1. the gas-phase ion-pair formation e⁻ + NbO2Br → NbO2⁺ + Br⁻ + e⁻: ωB97M-V//ωB97X-D3(BJ) (remark: not checked against measurements) thermochemical threshold energy at 0 K 8.59 eV
2. bare Cu(110) with adsorbed AlMe2Cl, molecular adsorption, coverage 0.93 nm⁻²: vdW-DF2 shortest bond from adsorbate Al to surface Cu 2.74 Å
3. amorphous InGaZnO4, O atom (bonded to 1 In, 1 Ga and 1 Zn at 1.84 to 2.05 Å), no defects, quench #3: r2SCAN meta-GGA (remark: such values missed their lab check; a learned potential made the glass) quadrupole coupling C_Q of ¹⁷O 5.25 MHz, field-gradient asymmetry η 0.16
4. an extra Ru atom in amorphous ZrO2, charge +3, Fermi level at mid-gap, mean over cells' lowest sites: r2SCAN+rVV10 on r2SCAN geometries (remark: not checked against measurements; a learned potential made the glass) solution energy (against bulk Ru) 1.64 eV, solution energy (against a free Ru atom) -5.03 eV
5. Zn(C2H5)2* dissociation into Zn(C2H5)* and C2H5* on Zn-precovered Ir(111) (15.5 Zn/nm²), supercell area of 1.03 nm²: harmonic transition-state theory on RPBE//rev-vdW-DF2 (remark: may be too fast, as any rise to the separated fragments isn't counted) log10 of the reaction probability per collision from the gas (300 °C) -11.7
6. gas-phase dissociative ionization e⁻ + ZrMeCl3 → ZrMeCl2 + Cl⁺ + 2 e⁻: ωB97M-V//ωB97X-D3(BJ) (remark: not checked against measurements) thermochemical threshold energy at 0 K 18.08 eV
7. Rh(acac)(cod) adsorbed on Rh(211) precovered with 11.2 H per nm², 1.78 nm² cell, acac: acetylacetonate, cod: 1,5-cyclooctadiene: r2SCAN+rVV10//rev-vdW-DF2 (remark: the same calculation in rev-vdW-DF2 missed its lab check on clean surfaces; the slab's lower magnetic state isn't used) adsorption energy (negative if bound) -2.73 eV, change in adsorption energy from the clean surface (positive if weaker) 0.89 eV
8. gas-phase dissociation SiH2(OMe2)⁻ (in loosely held pieces) → SiH(OMe2)⁻ (as loosely held pieces) + H: ωB97M-V//ωB97X-D3(BJ) (remark: not checked against measurements) dissociation energy at 0 K 3.15 eV
9. D022 Al3Hf, single-crystalline D0_22 phase, (101) top surface, I ∥ [010], specularity parameter p = 0 at all surfaces: r2SCAN + a Boltzmann size-effect model (remark: not checked against measurements; its bulk resistivity comes from a calculation that missed its lab check) square-wire resistivity at 295 K (5 nm wide) 44.5 μΩ cm, square-wire resistivity at 295 K (10 nm wide) 26.9 μΩ cm, square-wire resistivity at 295 K (20 nm wide) 17.8 μΩ cm
10. elementary step TiHNF* → TiHN* + F* at the N/Ti-terminated (100) surface of TiN: RPBE//rev-vdW-DF2 (remark: this method puts whole depositions too far uphill) reaction energy (each species adsorbed separately) 1.08 eV
11. tricarbonyl(1,3-cyclohexadiene)ruthenium adsorbed on α-cristobalite SiO2(101) with 2.4 OSiMe3 and 2.4 OH per nm², molecular adsorption, coverage 0.61 nm⁻²: r2SCAN+rVV10 (remark: not checked against measurements; distant slab atoms move, so it may depend on the cell's size; one of several forms of this termination) adsorption energy (negative if bound) -0.56 eV
12. dissociative electron attachment to gas-phase FeH2(CO) yielding H⁻ and FeH(CO): ωB97M-V//ωB97X-D3(BJ) (remark: not checked against measurements; a ground state's spin is unsure) thermochemical threshold energy at 0 K 1.20 eV
13. fluorinated β-Ga2O3(010) with 11.6×10¹⁴ F/cm², reaction Ga(acac)* + F* + Hacac(g) → Ga(acac)2* + HF(g) at a top Ga atom (originally bonded to 3 F and 2 O), 1.37 nm² supercell: ωB97M-V//r2SCAN+rVV10 (remark: not checked against measurements; a state may be metastable; the surface is metastable, as it has a lower form) reaction energy of the ligand's uptake -0.36 eV
14. a-HfO2 with a surface OH coverage of 6.7 per nm², H2 adsorbed on a full inhibitor layer of butylphosphonic acid (bound by BuPO3H2 + OH* → PC4H10O3* + H2O; 3.3 per nm²), surface cell area 1.19 nm²: HSE06-D3(BJ)//r2SCAN+rVV10 (remark: r2SCAN+rVV10 missed its lab check on layers' densities and losses; one patch of a glass that a learned potential made) molecular adsorption energy (negative if bound) -0.03 eV
15. gaseous SiHClI2, name: chlorodiiodosilane: ωB97M-V without VV10//ωB97X-D3(BJ) (remark: not checked against measurements) mean static electronic polarizability 16.1 Å³
16. a-TiO2 with a surface OH coverage of 4.1 per nm², reaction O-H* + Ti(NMe2)4 → O-Ti(NMe2)3* + HNMe2 (Ti(NMe2)4 = tetrakis(dimethylamido)titanium) at a full inhibitor layer of bis(dimethylamino)dimethylsilane (bound by SiMe2(NMe2)2 + H* → SiC4H12N* + C2H7N; 2.0 per nm²), less one molecule per cell,, supercell area 1.46 nm², p_gas = 10 Pa: transition-state theory on r2SCAN+rVV10 (remark: not checked against measurements; an unconfirmed saddle; one patch of a glass that a learned potential made; with estimated vibrations) Arrhenius activation energy of the reaction from the adsorbed state (250 °C) 0.83 eV, log10 of the prefactor of the reaction from the adsorbed state in s⁻¹ (250 °C) 13.1, log10 of the rate constant of the reaction from the adsorbed state in s⁻¹ (250 °C) 5.1, log10 of the reverse rate constant in s⁻¹ (250 °C) 3.4, log10 of the reaction probability per collision (250 °C) -5.6